HSEsol gives Ga3Ni2Ca3(010) [C2/m] (6.1 Å thin film) a work function of 3.51 eV.
r2SCAN gives a neutral B vacancy in KBO2 [R-3c] (48-atom simulation cell, with respect to the elemental phases) a formation energy of 9.01 eV.
r2SCAN+SOC predicts that AuRuTi2(110) [P4/mmm] (4.3 Å thin film) has a calculated E_g of 0.00 eV.
r2SCAN gives WNb4TiC4 [P-1] an average DOS within approximately ±0.4 eV of the Fermi level of 0.386 states/eV per atom.
HSE06 predicts that Co at the Zn position in ilmenite-type SnZnO3 [R-3] (x_Co = 12.5%) has an a-axis lattice constant of 5.293 Å, a c-axis lattice parameter of 14.11 Å, an average nearest-neighbor distance at the 6-coordinate dopant site of 2.158 Å and a relative change in volume per atom of -0.041 %.
PBEsol gives Ge substituting for Al (next to 2 P and 2 Sb) in Al3P2Sb [I-4m2] (1 in 15) (remark: doubtful: the moment doesn't fit the electron count, so bands are partly filled on this k-mesh) a calculated maximum gap around the Fermi energy of 0.628 eV and a calculated HOMO-LUMO energy gap ΔE_HL of 0.000 eV.
r2SCAN predicts that a neutral Fe vacancy in PtCo2Fe [P4/mmm] (supercell size: 32 atoms) has an average outward breathing displacement of the defect's nearest neighbours of -0.030 Å and a maximum host-atom displacement Δr_max of 0.088 Å.
r2SCAN+SOC predicts that a neutral Ag-on-In antisite defect (10-fold site) in In8Ag4Sr [C2/m] (26-atom simulation cell, with respect to the elemental phases) (remark: doubtful: it includes the strain energy of another functional's geometry) has a formation energy of -0.26 eV.
As measured, undoped MgSiO3 (enstatite, Pbca) has a band gap of 8.8 eV (300 K, normal-incidence specular reflectance). r2SCAN predicts that Br at the O position (4-fold site) in bridgmanite (MgSiO3) (substituted fraction x = 1/24) has a calculated maximum gap around the Fermi energy of 4.964 eV and a calculated HOMO-LUMO energy gap ΔE_HL of 0.102 eV.
r2SCAN gives Ru substituting for Rh (site 2 of 3) in Sr2Rh4InAs3 [C222] (1 in 12) an a-axis lattice constant of 6.029 Å, a unit cell dimension b of 6.036 Å, a c-axis lattice parameter of 10.59 Å, an average nearest-neighbor distance at the 4-coordinate dopant site of 2.484 Å and a relative change in volume per atom of -0.116 %.
LAK predicts that Sn2SrRb2Se4 [C2/m] has a calculated E_g of 1.02 eV.
r2SCAN+SOC predicts that Ti4Ag3 [I4/mmm] has an average DOS within approximately ±0.4 eV of the Fermi level of 0.602 states/eV per atom.
PET-OMat-S (machine-learned potential) gives Au at the Si position in beta-WSi2 (substituted fraction x = 1/18) a substitution energy E_sub of 1.42 eV.
PBEsol gives Zn5MgGeO8 [Immm] a bulk modulus B of 162 GPa.
mTASK predicts that HfBaP2(11-20) [R-3m] (3.9 Å thin film) has an E_vac − E_VBM of 3.69 eV.
LDA gives the (11-20) surface of MgCdZn2Te4 [R3m] (8.8 Å film) an electron affinity of 3.61 eV.
PET-MAD-S 1.6 (machine-learned potential) gives In3MgLa4 [R-3m] a ΔE_f of -0.51 eV/atom.
HSE06 gives Sn at the Al position (site 4 of 5) in Al5In3N8 [Cm] (substituted fraction x = 1/10) (remark: doubtful) a total spin magnetic moment of the cell of 0.500 μ_B and a maximum atom-resolved spin moment of 0.083 μ_B.
HSE06 predicts that Nb3Ti3Zr(001) [P21/m] (14.6 Å thin film) has a calculated E_g of 0.00 eV.
r2SCAN+rVV10 predicts that Ge at the As position in Ba4As [Pm-3m] (x_Ge = 12.5%) has an average DOS within approximately ±0.4 eV of the Fermi level of 1.017 states/eV per atom.
HSE06 gives Ga3In2PSb4(11-20) [R3m] (4.3 Å thin film) an E_vac − E_VBM of 5.37 eV.
PBEsol predicts that WGe2(001) [Pnma] (4.3 Å thin film) has a work function of 4.84 eV.
HSE06 predicts that a neutral Ta-on-Ru antisite defect (14-fold site) in Ru3TaSi2 [P4/mmm] (supercell size: 24 atoms) has an average DOS within approximately ±0.4 eV of the Fermi level of 0.454 states/eV per atom.
vdW-DF-cx predicts that VHfO4(100) [C2/m] (18.1 Å thin film) has a maximum atom-resolved spin moment of 0.942 μ_B.
HSE03 gives Al2WTi3C2(11-20) [P3m1] (4.5 Å thin film) (remark: doubtful: it includes the strain energy of another functional's geometry) a surface energy σ of 2.73 J/m2.
r2SCAN+D3(BJ) gives SnHfS2Se2 [P-3m1] an a-axis lattice constant of 3.703 Å and a c-axis lattice parameter of 12.10 Å.
r2SCAN+SOC predicts that AlGa2Pt2(10-10) [P-3m1] (11.0 Å thin film) has a calculated E_g of 0.00 eV.
PBEsol predicts that Bi at the Te position in Pb6S5Te [P2/m] (substituted fraction x = 1/4) (remark: doubtful) has a substitution energy E_sub of 1.46 eV.
HSE12 predicts that BiAuCa2(110) [Fm-3m] (7.9 Å thin film) has a calculated E_g of 0.00 eV.
r2SCAN predicts that perovskite OsNaO3(100) (10.7 Å thin film) has an average DOS within approximately ±0.4 eV of the Fermi level of 0.377 states/eV per atom.
r2SCAN+D3(BJ) gives Ge substituting for As (5-fold site) in As2S3 [Pnma] (6.25% Ge) an average nearest-neighbor distance at the 5-coordinate dopant site of 2.481 Å.
r2SCAN+rVV10 predicts that the (100) surface of Sc6BiSe3 [P21/m] (10.0 Å film) has an average DOS within approximately ±0.2 eV of the Fermi level of 0.734 states/eV per atom.